DFT-r2SCAN run on LaRuSiN (P4/nmm) finished: K0 = 70 GPa
DFT-r2SCAN run on Ti₆ZnGa (#200) finished: K0 = 116 GPa